| crystal | space group | functional | result |
|---|---|---|---|
| orthorhombic Ba3BPS7 | Pnma, orthorhombic | r2SCAN+rVV10 | shortest B–S bond length 1.82 Å; shortest P–S bond length 2.04 Å; shortest Ba–S bond length 3.07 Å |
| TiPd4 | I4/m | r2SCAN | shortest Ti–Pd bond length 2.74 Å |
| monoclinic K3PuO4(OH)2·2H2O | P21/c, monoclinic | r2SCAN+U | shortest O–H bond length 0.97 Å; shortest Pu–O bond length 1.84 Å; shortest K–O bond length 2.69 Å |
| orthorhombic CsHfON | Pca21, orthorhombic | r2SCAN | shortest Hf–O bond length 1.90 Å; shortest Hf–N bond length 2.06 Å; shortest Cs–O bond length 3.05 Å |
| rhombohedral Rb2Ba(CO3)2 | R-3m, rhombohedral | r2SCAN | shortest C–O bond length 1.29 Å; shortest Ba–O bond length 2.65 Å; shortest Rb–O bond length 3.00 Å |
| TmNiSi2 | Cmcm | r2SCAN | shortest Ni–Si bond length 2.23 Å; shortest Tm–Si bond length 2.96 Å |
| B2 LuCd | - | r2SCAN | shortest Lu–Cd bond length 3.15 Å |
| tetragonal K2VPN4 | I-4, tetragonal | r2SCAN | shortest P–N bond length 1.63 Å; shortest V–N bond length 1.79 Å; shortest K–N bond length 2.91 Å |